Calculated properties

Compound  Symmetry  System  Functional  Result
normal spinel MgGa2O4(100) surface  -  slab: large  learned potential, on a structure that it relaxed and DFT didn't  adsorption energy of H2O by a learned potential, on a structure that it relaxed and DFT didn't -0.72 eV; adsorption energy of NH3 by a learned potential, on a structure that it relaxed and DFT didn't -0.87 eV; adsorption energy of H2O less that of NH3 by a learned potential, on a structure that it relaxed and DFT didn't 0.15 eV
ScGe4Te2  P-3m1  (0001) surface  learned potential, on a structure that it relaxed and DFT didn't  adsorption energy of H2O by a learned potential, on a structure that it relaxed and DFT didn't -0.13 eV
MgNiPt5Au3(001) surface  C2/m, monoclinic  slab: large  learned potential, on a structure that it relaxed and DFT didn't  adsorption energy of H2O by a learned potential, on a structure that it relaxed and DFT didn't -0.22 eV; adsorption energy of NH3 by a learned potential, on a structure that it relaxed and DFT didn't -0.67 eV; adsorption energy of H2O less that of NH3 by a learned potential, on a structure that it relaxed and DFT didn't 0.46 eV
MoOsB4(001) surface  Pmma, orthorhombic  slab: large  learned potential, on a structure that it relaxed and DFT didn't  adsorption energy of H2O by a learned potential, on a structure that it relaxed and DFT didn't -0.59 eV; adsorption energy of NH3 by a learned potential, on a structure that it relaxed and DFT didn't -1.31 eV; adsorption energy of H2O less that of NH3 by a learned potential, on a structure that it relaxed and DFT didn't 0.71 eV
AgFeMo2O8(001) surface  C2/c, monoclinic  -  learned potential, on a structure that it relaxed and DFT didn't  adsorption energy of H2O by a learned potential, on a structure that it relaxed and DFT didn't -0.98 eV; adsorption energy of NH3 by a learned potential, on a structure that it relaxed and DFT didn't -1.41 eV; adsorption energy of H2O less that of NH3 by a learned potential, on a structure that it relaxed and DFT didn't 0.44 eV